platinum gold telluride (PtAuTe<sub>4</sub>) (space group P-3m1, no. 164)
functional: r2SCAN+rVV10
net magnetization: 0.00 μ_B/atom

vanadium dioxide(B) (space group C2/m, no. 12)
functional: r2SCAN meta-GGA
theoretical density: 4.07 g cm⁻³
formation energy ΔE<sub>cp</sub> relative to the most competing phases: -12 meV per atom
cohesive energy E<sub>c</sub>: 6.09 eV per atom
density of states at the Fermi level: 0.30 per eV per atom
experiment: density 4.05 g/cm³ (VO2(B)); VO2 (monoclinic, P21/c): cohesive energy 5.9241 eV per atom (0 K)

Ag<sub>2</sub>ZnGa intermetallic (space group Pmm2, no. 25)
functional: r2SCAN+rVV10
plasma frequency along the a axis: 8.04 eV
ħω_p,b: 8.17 eV
plasma frequency along the c axis: 7.60 eV
largest principal plasma frequency: 8.17 eV

calcium zirconium borate (CaZr(BO<sub>3</sub>)<sub>2</sub>) (space group R-3, no. 148)
functional: r2SCAN meta-GGA
proportion of the positive part of the thermal expansion coefficient α at 300 K cancelled by phonons with Grüneisen parameter γ < 0, from the r2SCAN functional: 7 %
direction-averaged CLTE at 300 K (full QHA with r2SCAN): 6.0 ×10⁻⁶ K⁻¹

praseodymium silver oxide (PrAgO<sub>2</sub>) (space group R-3m, no. 166)
functional: r2SCAN+rVV10
bulk modulus B<sub>0</sub>: 107 GPa

aluminum tungsten oxide (Al<sub>6</sub>W<sub>3</sub>O<sub>16</sub>) (space group P-1, no. 2)
functional: r2SCAN+U
net magnetization: 0.00 μ_B/atom

copper indium aluminum oxide (Cu<sub>3</sub>In<sub>2</sub>AlO<sub>6</sub>) (space group C2/m, no. 12)
functional: r2SCAN meta-GGA
electronic dielectric constant: 5.06
min. optical phonon freq. (Γ point): 59 cm⁻¹
frequency of the highest optical mode at the Γ point (LO–TO splitting included): 747 cm⁻¹
mean polar phonon frequency: 375 cm⁻¹

ordered Hg<sub>0.5</sub>Cd<sub>0.5</sub>Te (space group I-42d, no. 122), temperature: 600, bands: hse06, carriers: holes, doping: 19
functional: phonons at Γ and the response to a field (r2SCAN)
static relative permittivity supplied to AMSET: 16.9
effective polar optical phonon energy: 13 meV

palladium selenide (PdSe<sub>5</sub>) (space group R-3, no. 148)
functional: HSE06 hybrid DFT
heat of formation: -0.15 eV per atom

aluminum hafnium sulfide (AlHf<sub>3</sub>S<sub>6</sub>) (space group C2/m, no. 12), (001) facet
functional: r2SCAN+rVV10
work function φ: 4.56 eV

Cs4FeRuO6 (space group Amm2)
functional: r2SCAN+U
bulk modulus B<sub>0</sub>: 32 GPa

(211)-oriented Cd2 Cs1 Mn1 Rb1 Te4 surface (space group Ima2, no. 46)
functional: r2SCAN+rVV10
surface energy per unit area: 0.39 J m-2

copper beryllium fluoride (CuBeF<sub>4</sub>) (space group P2<sub>1</sub>/c, no. 14)
functional: derived from displacements and Berry phases for the dielectric response (r2SCAN+U+rVV10)
wavenumber of the lowest infrared-active vibration: 105 cm⁻¹

ordered HgAs<sub>1.5</sub>P<sub>0.5</sub> (space group P2<sub>1</sub>, no. 4)
functional: r2SCAN meta-GGA
average volume per atom: 26.3 Å^3/atom

CdHfN2 (space group R-3m)
functional: r2SCANh
theoretical direct band gap: 3.30 eV
theoretical density: 10.50 g cm⁻³
formation energy ΔE<sub>cp</sub> relative to the most competing phases: 140 meV per atom

La4O3N (space group Pm-3m)
functional: r2SCAN, from the optical spectrum
Drude plasma frequency: 5.57 eV